Within ωB97M-V//r²SCAN+rVV10, the reaction O-H* + Ru(EtCp)(NC4H4) → O-Ru(EtCp)* + pyrrole (Ru(EtCp)(NC4H4) = (ethylcyclopentadienyl)(pyrrolyl)ruthenium) at a full inhibitor layer of bis(dimethylamino)dimethylsilane (bound by SiMe2(NMe2)2 + H* → SiC4H12N* + C2H7N; 2.1 per nm²) on amorphous SiO2 surface with an OH density of 4.1 nm⁻² (simulation cell cross-section 1.45 nm²) (remark: not checked against measurements; one patch of a glass that a learned potential made; the slab has a lower form) is found to have an adsorbed-product state energy with respect to the isolated reactants of 0.34 eV and a ΔEr for non-interacting reactants going to non-interacting products of 1.28 eV.